DFT results

ZrGeSiN4 (I212121), neutral Li interstitial, 28-atom cell | r²SCAN | largest displacement of a host atom 0.229 angstrom
Au2MnNb (P4/mmm), neutral native Nb interstitial (Nb(i)), 32-atom cell | PBEsol (remark: doubtful) | largest displacement of a host atom 2.544 angstrom
La4Pt (I4/m), neutral H interstitial, 25-atom cell | r²SCAN | largest displacement of a host atom 0.232 angstrom
As5Ca8Se (I-4), neutral C at an interstitial site (C(i)), 28-atom cell | r²SCAN | largest displacement of a host atom 0.443 angstrom
Al3Rh2Ru (P4/mmm), neutral B at an interstitial site (B(i)), 24-atom cell | r²SCAN | largest displacement of a host atom 0.488 angstrom
ordered Sc0.5Al0.5N (Pmc2_1), neutral native Al interstitial (Al(i)), 32-atom cell | PBEsol | largest displacement of a host atom 2.126 angstrom
AuN2SiTi4 (P-6m2), neutral native Au interstitial (Au(i)), 32-atom cell | r²SCAN | largest displacement of a host atom 0.883 angstrom
In2N4ScY (P2_1/m), neutral native Y interstitial (Y(i)), 32-atom cell | r²SCAN | largest displacement of a host atom 2.739 angstrom
Mg3RuZn8 (P3m1), neutral missing Zn atom (VZn) (site 1 of 4), 36-atom cell | r²SCAN | largest displacement of a host atom 0.092 angstrom
Br3Ru (P6_3/mcm), neutral Cu at an interstitial site (Cu(i)), 24-atom cell | r2SCAN+rVV10 | largest displacement of a host atom 0.037 angstrom
ordered Ba0.5Sr0.5Al2O4 (P-31m), neutral Cu at an interstitial site (Cu(i)), 42-atom cell | r²SCAN | largest displacement of a host atom 0.227 angstrom
AuIn4Pd (P4/mmm), neutral B at an interstitial site (B(i)), 24-atom cell | r²SCAN | largest displacement of a host atom 0.628 angstrom
NbWS2Se2 (P3m1), neutral W interstitial, 48-atom cell | r2SCAN+rVV10 | largest displacement of a host atom 1.012 angstrom
AuCa3Ge2In3 (P31m), neutral B at an interstitial site (B(i)), 27-atom cell | r²SCAN | largest displacement of a host atom 0.318 angstrom
Cu6O8Sn (Fm-3m), neutral native Sn interstitial (Sn(i)), 30-atom cell | r²SCAN | largest displacement of a host atom 0.044 angstrom
Sr2CdO3 (Immm), neutral F interstitial, 30-atom cell | HSE06 | largest displacement of a host atom 0.607 angstrom
Ge2NiSnSr (I4mm), neutral Sn on the Ge site (SnGe), 25-atom cell | r²SCAN | largest displacement of a host atom 0.136 angstrom
AlAs4BGa2 (Cm), neutral missing As atom (VAs) (site 4 of 4), 48-atom cell | r²SCAN | largest displacement of a host atom 0.512 angstrom
InMgNiRh (F-43m), neutral H at an interstitial site (H(i)), 32-atom cell | r²SCAN | largest displacement of a host atom 0.094 angstrom
AsBa2GaO (P-1), neutral missing As atom (VAs), 30-atom cell | r²SCAN | largest displacement of a host atom 0.138 angstrom
Cl6Cs2Pb (P-3), neutral O at an interstitial site (O(i)), 27-atom cell | r²SCAN | largest displacement of a host atom 0.815 angstrom
ordered GaP0.4As0.2Sb0.4 (C2), neutral H at an interstitial site (H(i)), 30-atom cell | r²SCAN | largest displacement of a host atom 0.511 angstrom
LaNiO3 (Imma), neutral Li interstitial, 40-atom cell | r²SCAN | largest displacement of a host atom 0.465 angstrom
Ir2MnMo (P4/mmm), neutral O at an interstitial site (O(i)), 32-atom cell | PBEsol | largest displacement of a host atom 0.224 angstrom